First-principles data

CH3CHCH2 on Al/Rh-terminated RhAl(110) in the presence of preadsorbed Al(CH3) (5.9 × 10¹⁴ cm⁻²), periodic surface cell of 1.01 square nanometres | r2SCAN+rVV10//rev-vdW-DF2 (remark: the same calculation in rev-vdW-DF2 missed its lab check on clean surfaces; it binds differently on the clean surface) | adsorption energy relative to that on the clean surface (positive = destabilized) 0.98 eV
CH2CH2OH on acac-precovered Mo(110) (2.3 acac/nm²), 1.75 nm² cell, acac: acetylacetonate | r2SCAN+rVV10//rev-vdW-DF2 (remark: the same calculation in rev-vdW-DF2 missed its lab check on clean surfaces; the layer has a lower arrangement that the search missed; the clean surface was searched harder than the layer; the clean surface's cell may differ in width) | adsorption energy relative to that on the clean surface (positive = destabilized) 0.35 eV
HI adsorbed on Rh(111) precovered with 1.9 (EtCp) per nm², 1.57 nm² cell | optB88-vdW//rev-vdW-DF2 (remark: the same calculation in rev-vdW-DF2 missed its lab check on clean surfaces; an adsorbed state may be short-lived; the clean surface was searched harder than the layer; the clean surface's cell may differ in width) | adsorption energy relative to that on the clean surface (positive = destabilized) 0.20 eV
CH3CHI on Cp-precovered Ru(0001) (1.9 Cp/nm²), periodic surface cell of 1.59 square nanometres | r2SCAN+rVV10//rev-vdW-DF2 (remark: the same calculation in rev-vdW-DF2 missed its lab check on clean surfaces; an adsorbed state may be short-lived; the clean surface's cell may differ in width) | adsorption energy relative to that on the clean surface (positive = destabilized) 0.16 eV
adsorbed CH3CHOH on the iridium (111) surface already bearing 1.9 methylcyclopentadienyl groups per square nanometer, periodic surface cell of 1.61 square nanometres | optB88-vdW//rev-vdW-DF2 (remark: the same calculation in rev-vdW-DF2 missed its lab check on clean surfaces; the clean surface's cell may differ in width) | adsorption energy relative to that on the clean surface (positive = destabilized) 0.09 eV
HI adsorbed on the Si-terminated Mo3Si(110) surface pre-covered by 5.9 I nm⁻², periodic surface cell of 1.35 square nanometres | optB88-vdW//rev-vdW-DF2 (remark: the same calculation in rev-vdW-DF2 missed its lab check on clean surfaces; an adsorbed state may be short-lived; it binds differently on the clean surface) | adsorption energy relative to that on the clean surface (positive = destabilized) 0.28 eV
Al(N(CH3)2)3 adsorbed on Al-terminated RuAl(100) precovered with 1.9 dmbd per nm², 1.61 nm² cell, dmbd: 2,3-dimethylbutadiene | RPBE//rev-vdW-DF2 (remark: the same calculation in rev-vdW-DF2 missed its lab check on clean surfaces; it binds differently on the clean surface) | adsorption energy relative to that on the clean surface (positive = destabilized) 1.57 eV
HCl adsorbed on Ni-terminated δ-Ni2Si(100) (axes b < a < c) precovered with 15.3 Si per nm², periodic surface cell of 1.05 square nanometres | optB88-vdW//rev-vdW-DF2 (remark: the same calculation in rev-vdW-DF2 missed its lab check on clean surfaces; an adsorbed state may be short-lived; it binds differently on the clean surface) | adsorption energy relative to that on the clean surface (positive = destabilized) 0.08 eV
Co(Me-amd)2 adsorbed on Si-terminated CoSi2(111) precovered with 8.1 Cl per nm², 1.49 nm² cell, Me-amd: N,N'-dimethylacetamidinate | rev-vdW-DF2 (remark: this method missed its lab check on clean surfaces; the surface itself rearranges; includes a transfer of charge that depends on the cell, and is probably overstated; it binds differently on the clean surface) | adsorption energy relative to that on the clean surface (positive = destabilized) 2.34 eV
SiH3SiH2SiH2 adsorbed on the Si-terminated TaSi2(10-12) surface pre-covered by 9.2 Cl nm⁻², periodic surface cell of 1.53 square nanometres | rev-vdW-DF2 (remark: this method missed its lab check on clean surfaces; the surface itself rearranges; the layer rearranges into a higher form than its reference, and a lower one may exist; an adsorbed state may be short-lived; the layer has a lower arrangement that the search missed; may include a further rebuilding of the surface; the layer is metastable) | adsorption energy relative to that on the clean surface (positive = destabilized) 2.22 eV
CH3N(CH3)CH2C(CH3)O adsorbed on an Al/Ni-terminated NiAl(110) slab already carrying 2.4 dmap per nm², 1.64 nm² cell, dmap: 1-dimethylamino-2-propoxide | rev-vdW-DF2 (remark: this method missed its lab check on clean surfaces; the layer has a lower arrangement that the search missed; the clean surface's cell may differ in width; it binds differently on the clean surface) | adsorption energy relative to that on the clean surface (positive = destabilized) 1.10 eV
Si3H8 adsorbed on Ru/Si-terminated CsCl-type RuSi(110) precovered with 7.2 Cl per nm², 0.97 nm² cell | rev-vdW-DF2 (remark: this method missed its lab check on clean surfaces; the surface itself rearranges; the layer rearranges into a higher form than its reference, and a lower one may exist; it may split as it lands; an adsorbate has partly split; the clean surface was searched harder than the layer) | adsorption energy relative to that on the clean surface (positive = destabilized) 1.66 eV